Calculated properties

With r2SCAN+rVV10, we obtain for a perovskite-type BRh3Y(221) slab (#221) a work function Φ of 4.19 eV.
With r²SCAN, we obtain for an Al2CuO4Pd(10-17) slab (#166) a work function Φ of 4.99 eV.
Calculations on an IrNbNi(201) slab (#62) (non-spin-polarized) with r²SCAN yield a work function Φ of 4.25 eV.
With r²SCAN, we obtain for an AlNb6Rh(221) slab (#200) a work function Φ of 3.90 eV.
With r²SCAN, we obtain for a CuTa2Zn3(10-11) slab (#194) a work function Φ of 4.29 eV.
Calculations on an AlSiTa(110) slab (#43) with r²SCAN yield a work function Φ of 4.44 eV.
Calculations on a Rh2Te(100) slab (#62) with PBEsol yield a work function Φ of 4.64 eV.
With r²SCAN, we obtain for the (110) surface of CuNi6O12 (I-4m2) a work function Φ of 6.01 eV.
With r²SCAN, we obtain for a L21 Co2FeGa(331) slab a work function Φ of 4.39 eV.
Calculations on an As2Sn5Te2(01-13) slab (#164) with r2SCAN+rVV10 yield a work function Φ of 4.14 eV.
Calculations on a LaLiMg2(210) slab (#225) with r²SCAN yield a work function Φ of 2.89 eV.
Calculations on a tricobalt phosphide(110) slab (#62) with r²SCAN yield a work function Φ of 4.74 eV.
Calculations on a Co2CsP2(001) slab (#139) with r²SCAN yield a work function Φ of 1.52 eV.
Calculations on an InIr2P(100) slab (#59) with r²SCAN yield a work function Φ of 4.86 eV.
Calculations on the (121) surface of TaNbNi8 (P4/m) (no spin) with r²SCAN yield a work function Φ of 4.83 eV.
Calculations on an Al9Co2Sr(11-20) slab (#191) (non-spin-polarized) with r²SCAN yield a work function Φ of 4.06 eV.
With r²SCAN, we obtain for an In2OSc6(111) slab (#225) a work function Φ of 3.82 eV.
Calculations on a ReW(001) slab (#129) with r²SCAN yield a work function Φ of 4.20 eV.
Calculations on the (110) surface of Sc3RuN (Pm-3m) with r²SCAN yield a work function Φ of 3.08 eV.
With r²SCAN, we obtain for a BTaW2(001) slab (#141) a work function Φ of 5.07 eV.
Calculations on a C3Mo2W2(0001) slab (#194) with PBEsol yield a work function Φ of 4.62 eV.
With r2SCAN+rVV10, we obtain for a Nb6PbTe(001) slab (#129) a work function Φ of 3.97 eV.
With r²SCAN, we obtain for the (110) surface of Tc2GaAlGe2 (P4mm) a work function Φ of 4.19 eV.
With r²SCAN, we obtain for a Nb3P(110) slab (#82) a work function Φ of 3.51 eV.